First-principles data

| Crystal | Space group | Theory | Remark | Harmonic average of the effective mass of holes over crystal directions [m₀] |
|---|---|---|---|---|
| In2Tl3I5 | C2/m | LDA | doubtful | 0.384 |